Simulation summary

Within DD-PBE0 on HSE06 geometries, the point defect V(O) in wurtzite ZnO (charge +1, spin 1/2, about C3v symmetry, nucleus: Zn with 3 O at 1.92 Å, 3.41 Å from the atom with the most spin) (remark: this charge is never the stable one; the isotropic part lacks core polarization) is found to have an isotropic hyperfine coupling constant of ⁶⁷Zn of 38.8 MHz and a ⁶⁷Zn anisotropic hyperfine constant b (A∥ = a + 2b) of 4.71 MHz.
The (F(O)–F(i)) defect complex in InGaZnO4 [#10] (Ga and Zn ordered in rows, charge +2, spin 1, on the O site with 2 Ga and 2 Zn at a mean 1.99 Å, about C1 symmetry, nucleus: Zn with 5 O at 1.96 to 2.13 Å, 5.05 Å from the atom with the most spin) was studied in r2SCAN on HSE06 geometries (remark: the defect's images may have set the spin's place; the isotropic part lacks core polarization), where its isotropic hyperfine coupling constant of ⁶⁷Zn equals -12.4 MHz and its ⁶⁷Zn anisotropic hyperfine constant b (A∥ = a + 2b) equals 1.21 MHz.
Within DD-PBE0 on HSE06 geometries, the (Zn(Si)–V(Si)) defect complex in diamond cubic Si (charge -2, spin 1, about C3v symmetry, nucleus: Zn with 3 Si at 2.38 Å, part of the defect, 3.58 Å from the atom with the most spin) (remark: the isotropic part lacks core polarization) is found to have an isotropic hyperfine coupling constant of ⁶⁷Zn of -5.87 MHz and a ⁶⁷Zn anisotropic hyperfine constant b (A∥ = a + 2b) of -0.65 MHz.